{"compound": "Ni6CoPt", "space_group": "P-6m2", "method": "r2SCAN meta-GGA", "DOS near EF (about ±0.4 eV) [states/eV per atom]": 1.297, "spin polarisation of the electronic states near the Fermi level [%]": -76.44, "VRH shear modulus G [GPa]": 54.47, "Hill Young's modulus EH [GPa]": 150.9, "highest spin magnetic moment among all atomic sites [μ_B]": 2.097, "mixing enthalpy with respect to P63/mmc Ni3Pt and P63/mmc Ni3Co [meV atom⁻¹]": 27.52}
{"compound": "Fe4CoSi", "system": "(101)-oriented film, thickness ≈ 11 Å, indices referred to the ordered cell", "method": "r2SCAN meta-GGA", "workfunction [eV]": 4.05}
{"compound": "monoclinic In2Ga2S3Se", "space_group": "Cm", "method": "PET-MAD-S 1.6+D3(BJ) (machine-learned potential)", "remark": "without LO-TO splitting", "maximum zone-center phonon frequency (no LO-TO splitting) [cm⁻¹]": 339}
{"compound": "trigonal Sc3Cu4Sn2", "space_group": "P31m", "system": "Sn_Sc^× center, 27 atoms per supercell", "method": "HSE06 hybrid DFT", "DOS near EF (about ±0.4 eV) [states/eV per atom]": 0.392}
{"compound": "Pt", "space_group": "I4/mmm", "method": "r2SCAN meta-GGA", "DOS near EF (about ±0.4 eV) [states/eV per atom]": 1.041}
{"compound": "δ-Al3Ni2", "system": "Pd_Al center (6-fold site), 1/18 substitution", "method": "HSE06 hybrid DFT", "substitution energy [eV]": 1.71}
{"compound": "In2TeSe", "space_group": "P-3m1", "method": "rMS-RPBEl", "remark": "doubtful: it includes the strain energy of another functional's geometry", "E_form [eV atom⁻¹]": -0.38}
{"compound": "cubic Pt7Ge", "space_group": "Fm-3m", "system": "V_Pt^× center (next to 2 Ge and 10 Pt), 32 atoms per supercell", "method": "MS1", "DOS near EF (about ±0.4 eV) [states/eV per atom]": 0.897}
{"compound": "rhombohedral Ba2LaTaO6", "space_group": "R-3", "system": "Nb_Ta center, x_Nb = 25%", "method": "rev-vdW-DF2", "calculated largest gap near EF [eV]": 3.471, "calculated energy gap between occupied and unoccupied states [eV]": 3.471}
{"compound": "Ti2Ru3Ga", "space_group": "P-3m1", "method": "rev-vdW-DF2", "remark": "doubtful: it includes the strain energy of another functional's geometry", "E_form [eV atom⁻¹]": -0.66}
{"compound": "ZrTiSe2Te2", "system": "Sc substituting for Zr in a sheet, 1 in 12", "method": "DFT-LDA", "remark": "doubtful", "workfunction [eV]": 5.02}
{"compound": "monoclinic Ag9Cu(110) surface", "space_group": "C2/m", "system": "11.2 Å thick layer", "method": "DFT (PBEsol)", "DOS near EF (about ±0.2 eV) [states/eV per atom]": 0.309}
{"compound": "orthorhombic CaMgAuIn", "space_group": "Cmc21", "method": "DFT (PBEsol)", "compression modulus [GPa]": 58}
{"compound": "Mo2GaC", "system": "(10-10)-oriented film, around 8 Å in thickness", "method": "HISS", "calculated energy band gap [eV]": 0.00}
{"compound": "monoclinic Ti6Si3N2", "space_group": "C2/m", "method": "PET-MAD-S 1.6 (machine-learned potential)", "compression modulus [GPa]": 143}
{"compound": "tetragonal FeSb2O6", "space_group": "P42/mnm", "method": "r2SCAN meta-GGA", "length of lattice vector a [Å]": 4.687, "c lattice constant [Å]": 9.415}
{"compound": "tetragonal MgIr8(110) surface", "space_group": "I4/mmm", "system": "11.5 Å thick layer", "method": "HSEsol", "remark": "doubtful: it includes the strain energy of another functional's geometry", "surface energy per unit area [J m⁻²]": 3.40}
{"compound": "orthorhombic Na3H2I(010) surface", "space_group": "Immm", "system": "9.4 Å thick layer", "method": "HISS", "calculated direct band gap [eV]": 4.982}
{"compound": "trigonal KLiPdCl6", "space_group": "P312", "system": "Ar_i^× center, 27-atom supercell, referenced to the pure elements", "method": "MACE-MPA-0 (machine-learned potential)", "formation enthalpy [eV]": 0.27}
{"compound": "orthorhombic Pb4SnSe2Te3", "space_group": "Fmm2", "system": "Bi_Pb center (site 3 of 4), 1/12 substitution", "method": "HSE06 hybrid DFT", "calculated largest gap near EF [eV]": 0.201, "calculated energy gap between occupied and unoccupied states [eV]": 0.000}
{"compound": "Sb8SeS5Te6", "space_group": "Cm", "method": "r2SCAN+D3(BJ)", "orientationally averaged effective hole mass (harmonic average) [m_e]": 0.686}
{"compound": "monoclinic Rh2NiAl3", "space_group": "P2/m", "method": "r2SCAN+rVV10", "V/N [A^3/atom]": 12.7}
{"compound": "orthorhombic Ca2Zn4Ga3Al", "space_group": "C222", "system": "In_Ga center (5-fold site), 1/9 substitution", "method": "HSEsol", "DOS near EF (about ±0.4 eV) [states/eV per atom]": 0.288}
{"compound": "tetragonal ScHfTaO6(100) surface", "space_group": "P42nm", "system": "7.2 Å thick layer", "method": "r2SCAN+D3(BJ)-ATM", "conduction band minimum below the vacuum level [eV]": 4.08}